Simulation summary

InO4Ru (space group P2/c), (0 0 1) surface, 5.2 Å thick by DFT-PBEsol (remark: not the ground state) -> magnetization M 0.2 μ_B/atom
monoclinic CaGe2O5, substitutional Cu on the Ge site (4-fold site), 1 in every 8 substituted by DD-RSH-CAM (remark: doubtful) -> calculated max. energy gap near EF 3.519 eV